formula	symmetry	method	remark	highest Γ-point phonon frequency [cm-1]
Al2ScSi2	P-3m1, no. 164	PET-OMAD-S (machine-learned potential)	without LO-TO splitting	396
AlZn3	R-3m, no. 166	SevenNet-0 (machine-learned potential)	without LO-TO splitting	232
V3SiC	Pnma, no. 62	PET-OMAD-S (machine-learned potential)	without LO-TO splitting	745
Ir5Mo	C2/m, no. 12	PET-MAD-S 1.6 (machine-learned potential)	without LO-TO splitting	186
Zn2RuHf3	P4/mmm, no. 123	MACE-MPA-0 (machine-learned potential)	without LO-TO splitting	152
Zn4Ag	I4/m, no. 87	GGA-PBEsol	without LO-TO splitting	175
RbClF	I4/mmm, no. 139	GGA-PBEsol	without LO-TO splitting	425
Ti3Ru	Immm	LDA	without LO-TO splitting	295